DFT results

Crystal	Symmetry	System	experimental value	Theory	Remark	Result
In1 Ni2 Y1	R-3m	-	-	r2SCAN	-	near-Fermi-level density of states (DOS, window half-width ≈ 0.2 eV) 0.595 states/eV per atom; Fermi velocity averaged over the Fermi surface 5.120 10⁵ m/s; directionally averaged bare plasma frequency 5.469 eV; unscreened plasma energy in the basal plane 6.062 eV; ħω_p,c 4.028 eV; directionally averaged resistivity–mean free path product 10.02 10⁻¹⁶ Ω m²
Nb1 Ru2 Ta2 W1	Cmmm	-	-	PET-OMAD-S (machine-learned potential)	-	softest optical mode frequency at q = 0 (negative if unstable) 105.8 cm^-1
Cd4 Pb1 S3 Se2	C2/m	-	-	PET-MAD-S 1.6 (machine-learned potential)	-	K0 66 GPa
Nb2 Pt1	I4/mcm	+0.8% biaxial strain in the (001) plane	-	PBEsol	without LO-TO splitting	highest Γ-point phonon frequency 270 cm^-1
Cd1 Mg2 S2 Se2 Zn1	Amm2	-	-	r2SCAN	-	mean electronic dielectric constant ε∞ 4.884; mean long-wavelength refractive index 2.210
As2 Ca2 Sr1	P-3m1	-	-	HSE06	-	calculated minimum vertical band gap 2.407 eV
Ag4 I5 Na1	I4/mmm	-	-	GFN1-xTB (tight binding)	-	elastic Debye temperature θD 177.1 K
InGa4Sb5	I-4m2	-	-	PBEsol	-	elastic modulus C44 35.08 GPa; Poisson's ratio (Voigt–Reuss–Hill average) 0.263; empirically estimated Vickers hardness 4.202 GPa; aggregate compressional wave velocity VP 3.928 km s⁻¹; aggregate shear-wave velocity VS 2.228 km s⁻¹; elastic Debye temperature θD 238.2 K
Mg6 Nb1 Pb3 V2	C2/m	on the lattice of Mg6Ti2NbPb3	-	HSE06	-	near-Fermi-level density of states (DOS, window half-width ≈ 0.4 eV) 0.231 states/eV per atom; spin polarisation in the vicinity of the Fermi level -23.57 %; highest spin moment of any atom 2.800 Bohr magnetons
Ba1 Bi2 O4	C2/m	-	-	B1WC	-	calculated minimum vertical band gap 3.760 eV
F6 Pd1 Rb2	P-3m1	-	-	PBEsol	-	K0 23 GPa
Hg1 Te2 Zr1	R-3m	-	-	LAK	-	near-Fermi-level density of states (DOS, window half-width ≈ 0.2 eV) 0.152 states/eV per atom; Fermi velocity averaged over the Fermi surface 3.780 10⁵ m/s
Ag2 Au3 Cu1	C2/m	+3% uniaxial strain along [010]	-	HSE12s+SOC	-	calculated bandgap energy 0.00 eV
diamond (carbon)	-	+4.5% shear strain between [110] and [001]	-	PET-OMAD-S (machine-learned potential)	-	E(ε) − E(0) 19.32 meV atom⁻¹; shear stress τ 24.90 GPa
Be1 S4 Zn3	P-43m	-0.8% uniaxial strain along [001]	-	PBEsol	-	softest optical mode frequency at q = 0 (negative if unstable) 95.91 cm^-1; mean electronic dielectric constant ε∞ 5.890; mean long-wavelength refractive index 2.427; signed birefringence (nε − nω) -0.009
Ca2Pt5AuAl4	Cmmm	+1.5% uniaxial strain along [001]	-	PBEsol	-	volume 17.8 Å3/atom
As1 B1 In4 P2 Sb2	Cm	-	-	HSE06	-	hole eff. mass (directional harmonic avg.) 0.106 m₀; ΔE_mix vs. Cm In4BAs3Sb2 and Cm In4BP3Sb2 -2.219 meV atom⁻¹
O4 Te1 Zn1	P2/c	+3.6% biaxial strain in the (010) plane, other dimensions held	-	HSE06	without LO-TO splitting	highest Γ-point phonon frequency 748 cm^-1
calcium orthostannate	Pbam	-	band gap = 5.05 eV	r²SCAN+rVV10	-	calculated bandgap energy 3.51 eV
Pb1 Sb1 Y2 Zr2	Imma	-	-	PBEsol	doubtful	ΔE_mix vs. P4/nmm YZrPb and P4/nmm YZrSb -1.007 meV atom⁻¹
Al1 Cu1 S1 Te1	I2_12_12_1	-	-	LAK	doubtful: it includes the strain energy of another functional's geometry	ΔEf -0.64 eV atom⁻¹
indium trihydride	Immm	-	-	optB88-vdW	-	near-Fermi-level density of states (DOS, window half-width ≈ 0.2 eV) 0.227 states/eV per atom; Fermi velocity averaged over the Fermi surface 4.475 10⁵ m/s
Pb5S3Se2	R-3m	-1.5% uniaxial strain along [0001]	-	CAM-B3LYP	-	calculated minimum vertical band gap 3.162 eV; E(ε) − E(0) 1.172 meV atom⁻¹; axial stress under uniaxial loading (tensile positive) -0.871 GPa
CdMg3S2Te2	Pm	-	-	AM05+U	doubtful	hole eff. mass (directional harmonic avg.) 0.418 m₀
HfZrTi2S8	P3m1	-1% uniaxial strain along [11-20]	-	HSE06+D3(BJ)	-	calculated minimum vertical band gap 1.224 eV
C6 Ge1 Si5	P-4m2	-	-	r²SCAN+D3(BJ)	-	calculated minimum vertical band gap 1.722 eV
F5 Hg1 Na2	P4/mmm	-	-	PBEsol	-	volume 17.8 Å3/atom
Cd1 Pd2 Pt2	Immm	-	-	r2SCAN	-	unit-cell edge length a 2.814 angstrom; unit-cell parameter b 4.036 angstrom; lattice constant c 13.91 angstrom; ρ 15.04 g/cm³; nearest-neighbor distance averaged over all atoms 2.740 angstrom; average nearest-neighbor distance around Cd (CN = 12) 2.831 angstrom
Ga1 In1 N2	P3m1	-2% uniaxial strain along [0001]	-	r2SCAN	-	volume 13.4 Å3/atom
Hf1 Nb2 O8 Sr1	P-3m1	-	-	r²SCAN+D3(BJ)	-	calculated bandgap energy 4.81 eV
Cd2HgSe3	Cc	+1.5% biaxial strain in the (001) plane	-	PBEsol	-	softest optical mode frequency at q = 0 (negative if unstable) 25.73 cm^-1
SnSi2C3	Imm2	-	-	PBE0-1/3	-	calculated bandgap energy 3.12 eV